Calculated properties

formula; symmetry; method; calculated band gap [eV]
Ge2H12B2N2; P2_1/c, #14; DD-PBE0; 6.50